Simulation summary

Crystal & Case & Theory & Remark & Result \\
\hline
amorphous InGaZnO4 of low density (5.53 g/cm³) & O atom (bonded to 1 In, 1 Ga and 2 Zn; 2.89 Å from the defect) at interstitial H (charge -1; as H on metal; nearest metals Zn at 1.6 Å, Zn at 1.7 Å, In at 2.3 Å, Ga at 3.3 Å and Zn at 3.5 Å) & LAK on r2SCAN geometries & such values missed their lab check; a learned potential made the glass; usually not the lowest form at this charge; the sign means little, as η is near 1 & ¹⁷O C_Q 1.59 MHz \\
amorphous SiOCN with 11 at.% H (Si$_{40}$O$_{40}$N$_{18}$C$_{10}$H$_{14}$ model) & one Cl2 molecule, lowest-energy site in one cell, centered 2.32 Å from the nearest atom of the pristine glass, shortest contact Cl–H 2.40 Å & PBE0-D3(BJ) on r2SCAN+rVV10 geometries & not checked against measurements; the glass is a bond-switching model; for the intact gas, which may also react with the glass & dissolution energy (referenced to the free gas, negative if favorable) -0.40 eV \\
amorphous In-Ga oxide (In:Ga = 3:1) & O atom (bonded to 4 In at 2.08 to 2.35 Å), defect-free, quenched sample 3 & HSE06 on r2SCAN geometries & such values missed their lab check; a learned potential made the glass & ¹⁷O C_Q 4.31 MHz \\
Al(CH$_3$)$_3$Cl* + MoOCl$_2$* → Al(CH$_3$)$_2$Cl* + MoO(CH$_3$)Cl$_2$* on Mo(110) & - & RPBE//rev-vdW-DF2 & a pose with a barely broken bond is lower; close to its periodic image, so may depend on the cell's size; a lower path, on which other bonds change too, may exist; only an estimate, as no saddle converged & barrier height from the separately adsorbed reactants 1.05 eV \\